## amorphous Mo–W–Ni–Si (38 at.% Mo, 18 at.% W, 13 at.% Ni and 31 at.% Si)
r2SCAN results
remark: a learned potential made the glass; this method failed its lab check
κ_total(100 K): 1.76 W/m-K
κ_total(150 K): 2.51 W/m-K
κ_total(200 K): 3.22 W/m-K
κ_total(250 K): 3.92 W/m-K
κ_total(400 K): 6.02 W/m-K
κ_total(500 K): 7.46 W/m-K

## amorphous Cu–Zr–Si (70 at.% Cu, 18 at.% Zr and 12 at.% Si)
r2SCAN results
remark: a learned potential made the glass; this method failed its lab check
κ_total(100 K): 2.04 W/m-K
κ_total(150 K): 2.88 W/m-K
κ_total(200 K): 3.66 W/m-K
κ_total(250 K): 4.43 W/m-K
κ_total(400 K): 6.71 W/m-K
κ_total(500 K): 8.24 W/m-K